Simulation summary

At the DFT (r2SCAN) level, La diffusion via vacancies in hexagonal AlV₂C [P6₃/mmc] (Al-site substitutional–vacancy pair, vacancy also on the Al site) shows a magnetic moment of La at the transition state of 0 Bohr magnetons, a V_rel (saddle point) of 14.8 Å3, a shortest La-V interatomic distance at the saddle point of 2.63 Å and a shortest La-Al interatomic distance at the saddle point of 2.96 Å.